First-principles data

With HSE06, we obtain for the Ruᵢ defect in bixbyite In₂O₃ (space group #206) (remark: a lower state may be missing; this method missed its lab check on levels) a 0–0 transition energy for hole capture starting from charge state +2 of 1.55 eV, a Franck–Condon relaxation energy on hole trapping by the +2 charge state of 1.01 eV, an avg. phonon energy (h⁺ capture at q = +2) of 55 meV, a lower bound on the Huang–Rhys factor S for hole capture in charge state +2 of 18.2 and a classical barrier ΔE_b for non-radiative hole capture in the +2 charge state of 0.07 eV.
With RPBE//r2SCAN+rVV10, we obtain for the reaction Hf(TMEDA)* + 4 F* → HfF4(TMEDA)(g) (TMEDA = tetramethylethylenediamine) at the added Hf atom (originally bonded to 6 F) on HfF₄(100) with a single HfF₄ unit added (1.52 nm² cell) (remark: not checked against measurements) an energy required for desorption of the etch product of -0.60 eV.
With optB88-vdW//rev-vdW-DF2, we obtain for the reaction AlCpI2* → AlI2* + (Cp)* on Al-terminated Al3Ta(110) (remark: the same calculation in rev-vdW-DF2 missed its lab check) an activation energy from the adsorbed reactant of 0.46 eV and a TS energy vs. gas-phase reactant of -2.13 eV.
With rev-vdW-DF2, we obtain for *W(OH) → *WO + *H on t-WSi₂(112) (tetragonal phase, Si-terminated) (remark: this method puts whole depositions too far uphill) a Δ_rE for separately adsorbed species of -0.45 eV.
With r2SCAN+rVV10, we obtain for w-Al₀.₆₇Sc₀.₃₃N:Y with Y at 8.33% of cation sites ((0001) film at +3% biaxial strain, one quasi-random Al28Sc16Y4N48 cell, uniform polarization reversal through the layered hexagonal structure) a V_TS per cation of 22.59 Å^3, a (c/a)_TS of 1.297 and a computed band gap E_g (at the transition state) of 1.51 eV.
With r2SCAN+rVV10, we obtain for the band of the O-H stretch of hydrogen-bonded OH bonded to two Hf (the lower in wavenumber of 2 such; one mode per cell) at the reacting site after the step O-H* + Hf(OMe)4 → O-Hf(OMe)3* + MeOH on hydroxylated monoclinic HfO2(-111), with 2.3 terminal OH and 2.3 bridging OH per nm² (1.3 nm² cell) (remark: not checked against measurements; the product may have lower forms) an IR intensity per cell with the field normal to the surface of 17 km/mol.
With r2SCAN, we obtain for Mg-doped polar orthorhombic ZrO₂ (Pca2₁) with Mg on 3.12% of cation sites and charge-compensating vacancies on 1.56% of O sites ((111) film at -2% biaxial strain, one quasi-random Zr31MgO63 cell, uniform polarization reversal with oxygen crossing the cation planes, through Pbcm) (remark: not checked against measurements) a ferroelectric switching energy barrier of 122.8 meV per formula unit, an energy of the switched state referenced to the as-built state, dopants staying on the same sites of 0.4 meV per formula unit and a c-axis spontaneous polarization, half the polarization change on switching of 65.4 μC/cm².
With r2SCAN-D4//ωB97X-D3(BJ), we obtain for gas-phase ZrCl⁺ production via e⁻ + ZrCl(NH₂) → ZrCl⁺ + NH₂ + 2e⁻ (remark: not checked against measurements; a ground state's spin is unsure) a thermochemical onset at 0 K of 10.94 eV.
With ωB97M-V//PBE0-D3(BJ), we obtain for the gas-phase reaction [V(vinyl)4]2 → 2 V(vinyl)4 (remark: not checked against measurements; a ground state's spin is unsure; a species has a lower, rearranged form) a ΔH_diss(298 K) of 18.0 kJ/mol, a Δ_rG (298 K, 1 bar) of -59 kJ/mol, a Δ_rG (500 K, 1 bar) of -108 kJ/mol and a Δ_rG (700 K, 1 bar) of -155 kJ/mol.
With PBEsol ΔSCF on r2SCAN+rVV10 geometries, we obtain for an O atom (bonded to N, and to Si of the surface) of intact adsorbed NO on clean NiSi(010) (Pnma setting, b the shortest axis) (coverage 0.89 per nm²) (remark: its lab check passed, but had no case like this; the thin slab distorts; the surface is metastable, as it has a lower form; at best metastable, as a reacted form is lower) a BE(O 1s) relative to the Fermi edge with single-line experimental calibration of 531.26 eV.
Calculations on subsurface C interstitial in W(110) (1.8 C atoms/nm², most stable site up to 2.15 Å deep) with RPBE on rescaled rev-vdW-DF2 geometries (remark: the same calculation in rev-vdW-DF2 missed its lab check on pure metals) yield an E_abs (C reference: CH₄(g) − 2 H₂(g), exothermic if < 0) of 2.47 eV and an energy referenced to carbon adsorbed on the surface of 1.32 eV.
Calculations on the reaction O-H* + Ru(tmm)(CO)3 → O-Ru(CO)3(tmm·H)* (Ru(tmm)(CO)3 = tricarbonyl(trimethylenemethane)ruthenium) at a full inhibitor layer of (dimethylamino)trimethylsilane (bound by SiMe3(NMe2) + H* → SiC3H9* + C2H7N; 2.5 per nm²) on amorphous Si₂N₂O substrate exposing 1.7 NH₂, 3.4 OH and 3.4 NH sites per square nanometer (1.18 nm² cell, gas at 10 Pa) with transition-state theory on optB88-vdW//r2SCAN+rVV10 (remark: not checked against measurements; from a constrained structure, not a true saddle; its edge-sharing tetrahedra may be unusually reactive; one patch of a glass that a learned potential made; the final products' energy is unknown; the slab has a lower form; with estimated vibrations) yield a log10 of the net turnover frequency in s⁻¹ at 150 °C, neglecting competing reactions of -40.0, a log10 of the net turnover frequency in s⁻¹ at 250 °C, neglecting competing reactions of -32.5 and a log10 of the net turnover frequency in s⁻¹ at 350 °C, neglecting competing reactions of -27.4.